Formula & Theory & Remark & BDE(0 K) [eV] \\
\hline
unimolecular decomposition of ZnCl$_2$(OH$_2$)(g) to ZnCl(OH$_2$)(g) and Cl(g) & PBE0-D3(BJ)//ωB97X-D3(BJ) & not checked against measurements & 4.49 \\